r2SCAN meta-GGA gives ScNi2P2 (I4/mmm, No. 139) a shear modulus of 83.6 GPa, a modulus of elasticity of 216 GPa, a Poisson ratio of 0.29, a ρ of 5.77 g cm⁻³, a bulk modulus under hydrostatic loading of 169 GPa and a universal anisotropic index of 0.34.
r2SCAN meta-GGA predicts that Ni4Pt7 (P-1, No. 2) has a shear modulus of 85.1 GPa, a modulus of elasticity of 227 GPa, a Poisson ratio of 0.33, a ρ of 17.4 g cm⁻³, a bulk modulus under hydrostatic loading of 228 GPa and a universal anisotropic index of 0.43.
r²SCAN+rVV10 gives C10H10N8 (P21/c, No. 14) a shear modulus of 9.4 GPa, a modulus of elasticity of 23.8 GPa, a Poisson ratio of 0.26, a ρ of 1.57 g cm⁻³, a bulk modulus under hydrostatic loading of 15.1 GPa and a universal anisotropic index of 1.8.
r2SCAN meta-GGA gives Th2Zn17-type Y2Fe17 a shear modulus of 72.9 GPa, a modulus of elasticity of 186 GPa, a Poisson ratio of 0.28, a ρ of 7.16 g cm⁻³, a bulk modulus under hydrostatic loading of 138 GPa and a universal anisotropic index of 0.02. As measured, Y2Fe17 (Th2Ni17 type, P63/mmc) has a density of 7.266 g/cm³ (X-ray density).
r2SCAN meta-GGA gives LaPd2 (Cmcm) a shear modulus of 26.4 GPa, a modulus of elasticity of 72.6 GPa, a Poisson ratio of 0.38, a ρ of 9.18 g cm⁻³, a bulk modulus under hydrostatic loading of 96.6 GPa and a universal anisotropic index of 1.0.
r2SCAN meta-GGA predicts that MgTaB4 (P6/mmm, No. 191) has a shear modulus of 188 GPa, a modulus of elasticity of 434 GPa, a Poisson ratio of 0.16, a ρ of 7.35 g cm⁻³, a bulk modulus under hydrostatic loading of 204 GPa and a universal anisotropic index of 0.93.
r2SCAN meta-GGA gives La2MnAlS6 (P21/c, No. 14) a shear modulus of 34.9 GPa, a modulus of elasticity of 89.8 GPa, a Poisson ratio of 0.29, a ρ of 4.34 g cm⁻³, a bulk modulus under hydrostatic loading of 68.7 GPa and a universal anisotropic index of 0.47.
r2SCAN meta-GGA predicts that CeZnSn (P63/mmc, No. 194) has a shear modulus of 45.5 GPa, a modulus of elasticity of 110 GPa, a Poisson ratio of 0.21, a ρ of 7.03 g cm⁻³, a bulk modulus under hydrostatic loading of 60.3 GPa and a universal anisotropic index of 0.46.
r2SCAN meta-GGA predicts that LaIr3B2 (P6/mmm, No. 191) has a shear modulus of 115 GPa, a modulus of elasticity of 299 GPa, a Poisson ratio of 0.30, a ρ of 14.7 g cm⁻³, a bulk modulus under hydrostatic loading of 244 GPa and a universal anisotropic index of 1.2.
r2SCAN meta-GGA gives LaMnRuSi2 (I-4m2) a shear modulus of 77.9 GPa, a modulus of elasticity of 192 GPa, a Poisson ratio of 0.23, a ρ of 6.57 g cm⁻³, a bulk modulus under hydrostatic loading of 118 GPa and a universal anisotropic index of 0.43.
r2SCAN meta-GGA predicts that ScCu2Si (Cmcm, No. 63) has a shear modulus of 64.9 GPa, a modulus of elasticity of 166 GPa, a Poisson ratio of 0.28, a ρ of 5.74 g cm⁻³, a bulk modulus under hydrostatic loading of 127 GPa and a universal anisotropic index of 0.55.
r²SCAN+rVV10 predicts that SrCaN (C2/m, No. 12) has a shear modulus of 13.0 GPa, a modulus of elasticity of 34.3 GPa, a Poisson ratio of 0.32, a ρ of 2.96 g cm⁻³, a bulk modulus under hydrostatic loading of 29.9 GPa and a universal anisotropic index of 13.